Simulation summary

Calculations on Mg5PdAu2Sn2 (P4/mbm) with DFT-r2SCAN yield an Au quadrupolar coupling constant CQ (absolute value) of 151 MHz and a highest ν_NQR(Au) of 76.1 MHz. Calculations on recoil-free γ-ray resonance absorption by gold-197 in Sr2AuGa5 (Cmcm) with DFT-r2SCAN yield a quadrupole splitting ΔEQ of Au of 4.10 mm/s, a principal component of the electric field gradient at the gold site of 38.3 ×10²¹ V/m² and a ηQ(Au) of 0.22.